Calculated properties

r2SCAN+rVV10 on rescaled rev-vdW-DF2 geometries predicts that F diffusion into the Ru(10-11) surface (1.5 F atoms/nm², from its most stable site up to 2.15 Å deep to that 2.15 to 4.3 Å deep) (remark: not checked against measurements; the saddle leads to a state with a displaced host atom; not the effective barrier, as the route passes a lower minimum that would trap the atom) has an energy of the saddle point relative to the starting site (without zero-point energy) of 0.24 eV.